Computed values

| Crystal | Space group | System | Functional | Remark | Result |
|---|---|---|---|---|---|
| Li4Sc3InTe8 | #12 | - | DFT (PBEsol) | - | K0 46 GPa |
| Na2LaO6I | R-3 | Gd substituting for La, 1 in 7 | DFT (PBEsol) | - | total spin moment per cell 7 μB; max. atomic spin moment ms 6.845 μB |
| Hf6CN5 | #65 | - | TASK | - | calculated bandgap 0.00 eV |
| SrHN | #107 | - | optB88-vdW | - | mean atomic volume 14.5 A^3/atom |
| Zn2SnSe3S | #8 | - | SOGGA11 | - | electron effective mass m* 0.24 m_e |
| Cu3AgIn3Sn | Pmm2 | - | PET-MAD-S 1.6 (machine-learned potential) | - | mean atomic volume 18.5 A^3/atom |
| (110)-oriented Fe2AlSi surface | #123 | film thickness 7.9 Å | DFT (PBEsol) | - | magnetic moment per atom 0.40 μ_B/atom |
| LaCdIn2Al4 | #123 | - | r2SCAN meta-GGA | - | volumetric mass density 5.260 g cm⁻³; mean nearest-neighbour distance 2.836 Å; length of lattice vector a 4.798 Å; cell length c 8.076 Å; mean nearest-neighbour (NN) distance of indium for a coordination number of 5 2.733 Å |
| güggenite (MgCu2O3) | - | Bi dopant on a Cu site, 25% Bi doping | r2SCAN meta-GGA | - | length of lattice vector a 4.067 Å; lattice constant b 10.00 Å; cell length c 3.449 Å; ⟨dNN⟩ (dopant site, 4-fold coordination) 2.248 Å; ΔV/V (per-atom volumes) 15.38 % |
| Cd2Sn2PSb3 | #5 | - | r2SCAN meta-GGA | - | length of lattice vector a 14.03 Å; lattice constant b 6.445 Å; cell length c 6.380 Å |
| (100)-oriented Sc2Si3 surface | #43 | film thickness 9.0 Å | MS1 | - | electronic density of states near the Fermi level (within about 0.2 eV) 0.511 states/eV per atom |
| Au2SbF8 | #12 | two-dimensional structure, layer count 2 | HSE06+D3(BJ) | doubtful: the k-mesh, or the interpolation on it, may be too coarse | electronic density of states near the Fermi level (within about 0.2 eV) 0.030 states/eV per atom |
| ZnInGa3 | #1 | Ag dopant on a Zn site, substituted fraction x = 1/5 | DFT (PBEsol) | - | electronic density of states near the Fermi level (within about 0.4 eV) 0.344 states/eV per atom |
| RuIr2Cu2Al4 | #119 | - | DFT (PBEsol) | - | second-order elastic constant C33 200.5 GPa; second-order elastic constant C44 17.98 GPa; VRH Poisson's ratio 0.424; longitudinal wave velocity of the polycrystalline aggregate 4.634 km/s; polycrystalline transverse sound velocity 1.684 km/s; Debye characteristic temperature from elastic data 227.8 K |
| TaMo2Si6 | #21 | neutral Ta vacancy, 36-atom supercell, referenced to the pure elements | r2SCAN+SOC | doubtful: it includes the strain energy of another functional's geometry | formation energy E_f 3.25 eV |
| Ba3Mg3CdAu4 | #8 | - | r2SCAN meta-GGA | - | mean atomic volume 27.1 A^3/atom |
| Ca6Au5Cu | Cmmm | neutral Cu interstitial, 36-atom cell, from the pure elements | r2SCAN meta-GGA | - | formation energy E_f 1.05 eV |
| Ag2SnSi3As6 | P1 | - | PET-MAD-S 1.6 (machine-learned potential) | - | K0 59 GPa |
| CoNiZnGe | #216 | - | DFT (PBEsol) | - | electronic density of states near the Fermi level (within about 0.4 eV) 0.641 states/eV per atom; spin polarization P close to the Fermi level -14.28 %; max. atomic spin moment ms 0.534 μB |
| ZrTe2S | #11 | - | HSE06+D3(BJ) | doubtful: it includes the strain energy of another functional's geometry | enthalpy of formation -1.05 eV/atom |
| Sn3Ge5Se2Te6 | #8 | I dopant on a Te site (site 1 of 6), substituted fraction x = 1/18 | r2SCAN meta-GGA | - | calculated largest spacing between adjacent energy levels near the Fermi level 0.498 eV; calculated E_LUMO − E_HOMO 0.000 eV |
| Rh4Cu5 | I4/mmm | neutral N interstitial, 27-atom cell, Rh-rich | rev-vdW-DF2 | doubtful: it includes the strain energy of another functional's geometry | formation energy E_f 1.46 eV |
| (110)-oriented B2 TiRu surface | - | film thickness 8.6 Å | r2SCAN meta-GGA | - | electronic density of states near the Fermi level (within about 0.2 eV) 0.631 states/eV per atom |
| LiCaUF8 | #82 | neutral He interstitial, cell size N_atoms = 33 | DFT (PBEsol) | - | calculated largest spacing between adjacent energy levels near the Fermi level 3.148 eV; calculated E_LUMO − E_HOMO 0.221 eV |
| MoNiB2 | #11 | neutral C interstitial, 32-atom supercell, referenced to the pure elements | r2SCAN meta-GGA | - | formation energy E_f 3.44 eV |
| (11-20)-oriented Mo3RuCo2Si3 surface | #156 | film thickness 7.9 Å | DFT (PBEsol) | - | calculated bandgap 0.00 eV |
| Zr3Nb2Sn3 | #193 | neutral Sn vacancy, 32-atom supercell, referenced to the pure elements | HSE06 hybrid DFT | doubtful: it includes the strain energy of another functional's geometry | formation energy E_f 4.02 eV |
| TiPtAu | P4/nmm | - | HSE06 hybrid DFT | - | calculated bandgap 0.00 eV |
| InAl4As3Sb2 | Imm2 | (010) surface, 6.3 Å film | HSE06 hybrid DFT | - | mean nearest-neighbour distance 2.538 Å; film thickness (nucleus to nucleus) 4.861 Å; closest atom–atom distance 2.446 Å |
| (100)-oriented CdSn2Te3 surface | #139 | film thickness 8.8 Å | r2SCAN+SOC | - | ionization energy 4.64 eV |
| Y4SiPTe2 | #10 | neutral Te vacancy (site 1 of 2), cell size N_atoms = 32 | HSE06 hybrid DFT | - | electronic density of states near the Fermi level (within about 0.4 eV) 0.293 states/eV per atom |
| MgInBi | #216 | neutral Bi antisite on the In site, 24-atom supercell, referenced to the pure elements | PET-OMAD-S (machine-learned potential) | - | formation energy E_f 0.19 eV |